formula  system  functional  remark  result
α-cristobalite SiO2(101) with 4.9 single silanols per nm²  band of the O-H stretch of hydrogen-bonded OH bonded to Hf (one mode per cell) at the reacting site after the step O-Hf(C5H5)(NMe2)(OH)* + H2O → O-Hf(C5H5)(OH)2* + HNMe2 (earlier: HfCp(NMe2)3 binds at O-H and loses NMe2 as HNMe2, then H2O replaces the grafted group's NMe2 with OH, releasing HNMe2), 1.6 nm² cell  r²SCAN+rVV10  not checked against measurements; the product may have lower forms  IIR per cell (E ⊥ surface) 70 km/mol
amorphous InGaZnO4 with 6.9 OH per nm²  band of the bend of OH bonded to Ga (mixed with the bend of OH bonded to two Zn; one mode per cell) at the reacting site before the step O-H* + O-SiH3* → (O)2SiH2* + H2 (earlier: SiH3(NiPr2) binds at O-H and loses NiPr2 as HNiPr2), 1.2 nm² cell  DFT-PBEsol  not checked against measurements; one small patch, and a learned potential made the glass; rough, from few k-points  in-plane IR intensity per cell (x + y) 74 km/mol
NH2/NH-terminated amorphous Si3N4 (4.3 NH2/nm², 4.3 NH/nm²)  band of the scissor of NH2 bonded to Si (mixed with the scissor of NH2 bonded to Hf and Si; 3 modes per cell) at the reacting site after the step N-H* + HfCl4 → N-HfCl3* + HCl, A_cell = 1.2 nm²  r²SCAN+rVV10  not checked against measurements; one small patch, and a learned potential made the glass; the product may have lower forms  IIR per cell (E ⊥ surface) 45 km/mol
hydroxyl-terminated monoclinic HfO2(-111) with 2.3 terminal and 2.3 bridged OH per nm²  band of the Al-C stretch of CH3 bonded to Al and Hf (mixed with the Al-O stretch of OH bonded to Al and Hf; one mode per cell) at the reacting site after the step O-H* + AlMe3 → O-AlMe2* + CH4, A_cell = 1.3 nm²  DFT-PBEsol  not checked against measurements; the product may have lower forms  IIR per cell (E ⊥ surface) 1.9 km/mol
bare Mo(110)  band of the C-H stretch of CH3 bonded to C (the lower in wavenumber of 2 such; one mode per cell) at the reacting site before the step Et* + H* → C2H6 (earlier: C2H6 dissociates at a bond to H), 1.1 nm² cell  DFT-PBEsol  not checked against measurements  IIR per cell (E ⊥ surface) 3.0 km/mol
Si(100)-(2×1)-H phase with all dimers doubly occupied as H–Si–Si–H  band of the antisymmetric deformation of CH3 bonded to Si (6 modes per cell) at the reacting site after the step Si-H* + SiMe3(NMe2) → Si-SiMe3* + HNMe2, A_cell = 1.2 nm²  DFT-PBEsol  not checked against measurements; the product may have lower forms  IIR per cell (E ⊥ surface) 7.5 km/mol
H-terminated In0.5Ga0.5P(001)-(2×2)  band of the antisymmetric C-H stretch of CH3 bonded to Zn (2 modes per cell) at the reacting site after the step Zn(CH3)2(g) + H* → ZnCH3* + CH4(g) (at a surface P atom; with one H on each dimer), A_cell = 1.3 nm²  DFT-PBEsol  not checked against measurements; the product may have lower forms  IIR per cell (E ⊥ surface) 0.6 km/mol
hydroxylated α-Al2O3(0001) slab bearing 15.3 bridging OH per square nanometer of surface  band of the twist of CH2 bonded to two C (the lower in wavenumber of 2 such; one mode per cell) at the reacting site after the step Ru(chd)(CO)3 → Ru(chd)(CO)2* + CO (chd = 1,3-cyclohexadiene), A_cell = 1.4 nm²  rev-vdW-DF2  not checked against measurements; the product may have lower forms  IIR per cell (E ⊥ surface) 3.2 km/mol
AlN(10-10), with one NH2 on each top Al and one H on each top N  band of the wag of NH2 bonded to Al (mixed with the torsion of NH2 bonded to Al; 5 modes per cell) at the reacting site before the step N-H* + MoO2Cl2 → N-MoO2Cl* + HCl, 0.9 nm² cell  r²SCAN+rVV10  not checked against measurements; less sure, as it couples to atoms that were held  IIR per cell (E ⊥ surface) 1.6 km/mol
germanium (100)-(2×1) surface with one OH group and one hydrogen atom per dimer and the groups lined up on one side of the row  band of the rock of CH3 bonded to Si (mixed with the antisymmetric Si-C stretch of CH3 bonded to Si; the 3rd highest in wavenumber of 3 such; 2 modes per cell) at the reacting site after the step O-H* + SiMe3(NMe2) → O-SiMe3* + HNMe2, A_cell = 1.3 nm²  rev-vdW-DF2  not checked against measurements; the product may have lower forms  IIR per cell (E ⊥ surface) 0.3 km/mol